According to DFT-PBEsol, Rh$_{7}$Ti in Fm$\bar{3}$m (wavelength: 800, thickness: 10) has a smallest eigenvalue of the plasma frequency tensor of 6.96 eV, a reflectivity R(λ = 800 nm) of 79 %, a quasi-static Q$_{LSPR}$ (−ε$_{1}$/ε$_{2}$) at 800 nm of 0.68, a color coordinate L* of 90, an a* (redness/greenness) of 0.00 and a yellowness (b*) of 3.

According to DFT-PBE, Mo$_{3}$CsS$_{3}$ in P6$_{3}$/m (wavelength: 633, thickness: 10) has a smallest eigenvalue of the plasma frequency tensor of 0.00 eV, a width of the transparency window above the lowest plasmon of 1.14 eV, a reflectivity R(λ = 633 nm) of 34 %, a quasi-static Q$_{LSPR}$ (−ε$_{1}$/ε$_{2}$) at 633 nm of 0.00, a color coordinate L* of 69 and an a* (redness/greenness) of -5.

At the DFT-PBE level, ThRu3Si2 in P6/mmm (wavelength: 633, thickness: 10) shows a smallest eigenvalue of the plasma frequency tensor of 2.74 eV, a reflectivity R(λ = 633 nm) of 57 %, a quasi-static Q$_{LSPR}$ (−ε$_{1}$/ε$_{2}$) at 633 nm of 0.00, a color coordinate L* of 76, an a* (redness/greenness) of 6 and a yellowness (b*) of 0.00.

According to r2SCAN+rVV10, Ag$_{4}$Sr$_{3}$I in R$\bar{3}$m has a smallest eigenvalue of the plasma frequency tensor of 1.19 eV, a total solar absorptance of a smooth, flat surface of 43 %, a quasi-static Q$_{LSPR}$ (−ε$_{1}$/ε$_{2}$) at 1550 nm of 0.69, a reflectivity R(λ = 1550 nm) of 68 % and an absolute reflectance anisotropy between polarizations at 1550 nm of 38 points.

At the DFT (r2SCAN) level, Zn$_{2}$Na$_{2}$KSb$_{4}$ in P4/nmm shows a smallest eigenvalue of the plasma frequency tensor of 0.05 eV, a total solar absorptance of a smooth, flat surface of 48 %, a quasi-static Q$_{LSPR}$ (−ε$_{1}$/ε$_{2}$) at 555 nm of 0.00, a reflectivity R(λ = 555 nm) of 28 %, a visible light transmittance of a film 10 nm thick of 61 % and an absolute reflectance anisotropy between polarizations at 555 nm of 1 points.

According to DFT-PBEsol, ScYSe$_{2}$ in P$\bar{3}$m1 (wavelength: 633, thickness: 10) has a smallest eigenvalue of the plasma frequency tensor of 3.53 eV, a reflectivity R(λ = 633 nm) of 46 %, a quasi-static Q$_{LSPR}$ (−ε$_{1}$/ε$_{2}$) at 633 nm of 0.31, a color coordinate L* of 63, an a* (redness/greenness) of 15 and a yellowness (b*) of 17.

According to DFT (r2SCAN), γ-AgMgSb has a smallest eigenvalue of the plasma frequency tensor of 2.48 eV, a total solar absorptance of a smooth, flat surface of 57 %, a quasi-static Q$_{LSPR}$ (−ε$_{1}$/ε$_{2}$) at 300 nm of 0.62, a reflectivity R(λ = 300 nm) of 61 % and a visible light transmittance of a film 10 nm thick of 27 %.

At the DFT (r2SCAN) level, Na$_{6}$HCl$_{3}$ in P4mm shows a smallest eigenvalue of the plasma frequency tensor of 0.20 eV, a total solar absorptance of a smooth, flat surface of 63 %, a quasi-static Q$_{LSPR}$ (−ε$_{1}$/ε$_{2}$) at 633 nm of 0.00, a reflectivity R(λ = 633 nm) of 34 % and an absolute reflectance anisotropy between polarizations at 633 nm of 2 points.

At the DFT (r2SCAN) level, YB12 in Fm-3m (wavelength: 633, thickness: 10) shows a smallest eigenvalue of the plasma frequency tensor of 5.36 eV, a width of the transparency window above the lowest plasmon of 0.00 eV, a reflectivity R(λ = 633 nm) of 29 %, a quasi-static Q$_{LSPR}$ (−ε$_{1}$/ε$_{2}$) at 633 nm of 0.00, a color coordinate L* of 64 and an a* (redness/greenness) of -2.

According to DFT-PBE, Re$_{2}$MoTi in Fm$\bar{3}$m (wavelength: 633, thickness: 10) has a smallest eigenvalue of the plasma frequency tensor of 4.02 eV, a reflectivity R(λ = 633 nm) of 57 %, a quasi-static Q$_{LSPR}$ (−ε$_{1}$/ε$_{2}$) at 633 nm of 0.00, a color coordinate L* of 80, an a* (redness/greenness) of 0.00 and a yellowness (b*) of 0.00.

At the DFT (r2SCAN) level, OsAgO$_{2}$Cl$_{2}$ in Amm2 shows a smallest eigenvalue of the plasma frequency tensor of 0.28 eV, a total solar absorptance of a smooth, flat surface of 46 % and a visible light transmittance of a film 20 nm thick of 80 %.

According to DFT (r2SCAN), half-Heusler PtMgSb in F$\bar{4}$3m has a smallest eigenvalue of the plasma frequency tensor of 6.26 eV, a total solar absorptance of a smooth, flat surface of 40 %, a quasi-static Q$_{LSPR}$ (−ε$_{1}$/ε$_{2}$) at 633 nm of 1.02, a reflectivity R(λ = 633 nm) of 54 %, a visible light transmittance of a film 10 nm thick of 73 % and an absolute reflectance anisotropy between polarizations at 633 nm of 0 points.

According to r2SCAN+rVV10, CaSiH in Cmcm has a smallest eigenvalue of the plasma frequency tensor of 3.40 eV, a total solar absorptance of a smooth, flat surface of 61 %, a quasi-static Q$_{LSPR}$ (−ε$_{1}$/ε$_{2}$) at 633 nm of 0.00 and a reflectivity R(λ = 633 nm) of 13 %.

According to r2SCAN+rVV10, HgLiI in Cmcm has a smallest eigenvalue of the plasma frequency tensor of 0.01 eV, a total solar absorptance of a smooth, flat surface of 67 %, a quasi-static Q$_{LSPR}$ (−ε$_{1}$/ε$_{2}$) at 633 nm of 0.00 and a reflectivity R(λ = 633 nm) of 36 %.

At the DFT-PBEsol level, SnHf$_{3}$C in Pm$\bar{3}$m (wavelength: 633, thickness: 10) shows a smallest eigenvalue of the plasma frequency tensor of 3.54 eV, a quasi-static Q$_{LSPR}$ (−ε$_{1}$/ε$_{2}$) at 633 nm of 0.00 and a bandwidth of hyperbolic dispersion of 0.00 eV.

According to DFT-PBEsol, AlSc$_{2}$Si$_{3}$ in Amm2 (wavelength: 633, thickness: 10) has a smallest eigenvalue of the plasma frequency tensor of 4.09 eV, a reflectivity R(λ = 633 nm) of 59 %, a quasi-static Q$_{LSPR}$ (−ε$_{1}$/ε$_{2}$) at 633 nm of 0.07, a color coordinate L* of 80, an a* (redness/greenness) of 1 and a yellowness (b*) of 4.

At the DFT (r2SCAN) level, PtSrAs in P6$_{3}$/mmc shows a smallest eigenvalue of the plasma frequency tensor of 1.41 eV, a total solar absorptance of a smooth, flat surface of 49 %, a quasi-static Q$_{LSPR}$ (−ε$_{1}$/ε$_{2}$) at 633 nm of 0.98, a reflectivity R(λ = 633 nm) of 61 % and a visible light transmittance of a film 10 nm thick of 61 %.

At the DFT-PBEsol level, CaIr2Si2 in I4/mmm (wavelength: 532, thickness: 10) shows a smallest eigenvalue of the plasma frequency tensor of 4.15 eV, a reflectivity R(λ = 532 nm) of 48 %, a quasi-static Q$_{LSPR}$ (−ε$_{1}$/ε$_{2}$) at 532 nm of 0.06, a color coordinate L* of 74, an a* (redness/greenness) of -4 and a yellowness (b*) of 12.

At the r2SCAN+rVV10 level, K2SbTe3 in P4/nmm shows a smallest eigenvalue of the plasma frequency tensor of 0.04 eV, a total solar absorptance of a smooth, flat surface of 32 %, a quasi-static Q$_{LSPR}$ (−ε$_{1}$/ε$_{2}$) at 633 nm of 9.62, a reflectivity R(λ = 633 nm) of 68 %, a visible light transmittance of a film 10 nm thick of 76 % and an absolute reflectance anisotropy between polarizations at 633 nm of 83 points.

At the DFT-PBE level, InAuCa in F$\bar{4}$3m (wavelength: 633, thickness: 10) shows a smallest eigenvalue of the plasma frequency tensor of 4.90 eV, a reflectivity R(λ = 633 nm) of 63 %, a quasi-static Q$_{LSPR}$ (−ε$_{1}$/ε$_{2}$) at 633 nm of 0.79, a color coordinate L* of 80, an a* (redness/greenness) of 2 and a yellowness (b*) of 13.

According to DFT (r2SCAN), Ca$_{7}$K in Fm$\bar{3}$m has a smallest eigenvalue of the plasma frequency tensor of 4.08 eV, a total solar absorptance of a smooth, flat surface of 23 %, a quasi-static Q$_{LSPR}$ (−ε$_{1}$/ε$_{2}$) at 633 nm of 2.58, a reflectivity R(λ = 633 nm) of 80 %, a visible light transmittance of a film 10 nm thick of 70 % and an absolute reflectance anisotropy between polarizations at 633 nm of 0 points.

According to r2SCAN+rVV10, ZrICl in P3m1 has a smallest eigenvalue of the plasma frequency tensor of 0.83 eV, a total solar absorptance of a smooth, flat surface of 53 %, a quasi-static Q$_{LSPR}$ (−ε$_{1}$/ε$_{2}$) at 633 nm of 0.27, a reflectivity R(λ = 633 nm) of 50 %, a visible light transmittance of a film 10 nm thick of 80 % and an absolute reflectance anisotropy between polarizations at 633 nm of 45 points.

According to DFT-PBEsol, NiCaAs in P6$_{3}$/mmc (wavelength: 633, thickness: 10) has a smallest eigenvalue of the plasma frequency tensor of 1.91 eV, a ratio of the two largest principal plasma energies (smaller/larger) of 1, a width of the transparency window above the lowest plasmon of 0.00 eV, a reflectivity R(λ = 633 nm) of 43 %, a quasi-static Q$_{LSPR}$ (−ε$_{1}$/ε$_{2}$) at 633 nm of 0.00 and a color coordinate L* of 73.

At the DFT (r2SCAN) level, OsBaO$_{3}$ in Pm$\bar{3}$m shows a smallest eigenvalue of the plasma frequency tensor of 0.54 eV, a total solar absorptance of a smooth, flat surface of 57 %, a quasi-static Q$_{LSPR}$ (−ε$_{1}$/ε$_{2}$) at 633 nm of 0.00, a reflectivity R(λ = 633 nm) of 29 %, a visible light transmittance of a film 10 nm thick of 93 % and an absolute reflectance anisotropy between polarizations at 633 nm of 71 points.

At the r2SCAN+D4 level, ThGeTe in I4/mmm shows a smallest eigenvalue of the plasma frequency tensor of 1.65 eV, a quasi-static Q$_{LSPR}$ (−ε$_{1}$/ε$_{2}$) at 633 nm of 0.00, a reflectivity R(λ = 633 nm) of 33 %, a total solar absorptance of a smooth, flat surface of 55 % and a luminous transmittance T$_{lum}$ at a film thickness of 10 nm of 35 %.

According to DFT-PBE, ordered Ba$_{0.5}$Sr$_{0.5}$Al$_{2}$ in F$\bar{4}$3m (wavelength: 633, thickness: 10) has a smallest eigenvalue of the plasma frequency tensor of 4.69 eV, a reflectivity R(λ = 633 nm) of 61 %, a quasi-static Q$_{LSPR}$ (−ε$_{1}$/ε$_{2}$) at 633 nm of 0.34, a color coordinate L* of 83, an a* (redness/greenness) of -3 and a yellowness (b*) of 5.

At the DFT-PBEsol level, ZrPtP in Pnma (wavelength: 633, thickness: 10) shows a smallest eigenvalue of the plasma frequency tensor of 2.59 eV, a ratio of the two largest principal plasma energies (smaller/larger) of 0.94, a reflectivity R(λ = 633 nm) of 50 %, a quasi-static Q$_{LSPR}$ (−ε$_{1}$/ε$_{2}$) at 633 nm of 0.00, a color coordinate L* of 76 and an a* (redness/greenness) of -1.

At the r2SCAN+rVV10 level, In7N5 in P3m1 shows a smallest eigenvalue of the plasma frequency tensor of 1.39 eV, a total solar absorptance of a smooth, flat surface of 58 %, a quasi-static Q$_{LSPR}$ (−ε$_{1}$/ε$_{2}$) at 633 nm of 0.00, a reflectivity R(λ = 633 nm) of 23 %, a visible light transmittance of a film 10 nm thick of 52 % and an absolute reflectance anisotropy between polarizations at 633 nm of 18 points.

At the DFT-PBE level, Ga$_{3}$SrSi in I4mm (wavelength: 800, thickness: 10) shows a smallest eigenvalue of the plasma frequency tensor of 2.56 eV, a reflectivity R(λ = 800 nm) of 62 %, a quasi-static Q$_{LSPR}$ (−ε$_{1}$/ε$_{2}$) at 800 nm of 0.00, a color coordinate L* of 83, an a* (redness/greenness) of 1 and a yellowness (b*) of -3.

At the DFT (r2SCAN) level, CuMgGe in P4/nmm shows a smallest eigenvalue of the plasma frequency tensor of 4.82 eV, a total solar absorptance of a smooth, flat surface of 40 %, a quasi-static Q$_{LSPR}$ (−ε$_{1}$/ε$_{2}$) at 532 nm of 0.00, a reflectivity R(λ = 532 nm) of 23 %, a visible light transmittance of a film 10 nm thick of 55 % and an absolute reflectance anisotropy between polarizations at 532 nm of 19 points.

According to DFT (r2SCAN), Sc$_{3}$P in Pnma (wavelength: 633, thickness: 10) has a smallest eigenvalue of the plasma frequency tensor of 1.03 eV, a reflectivity R(λ = 633 nm) of 50 %, a quasi-static Q$_{LSPR}$ (−ε$_{1}$/ε$_{2}$) at 633 nm of 0.08, a color coordinate L* of 73, an a* (redness/greenness) of 3 and a yellowness (b*) of 9.

At the DFT-PBEsol level, Th$_{2}$SbTe in R$\bar{3}$m (wavelength: 800, thickness: 10) shows a smallest eigenvalue of the plasma frequency tensor of 4.72 eV, a ratio of the two largest principal plasma energies (smaller/larger) of 1, a reflectivity R(λ = 800 nm) of 58 %, a quasi-static Q$_{LSPR}$ (−ε$_{1}$/ε$_{2}$) at 800 nm of 0.82, a color coordinate L* of 59 and an a* (redness/greenness) of 0.00.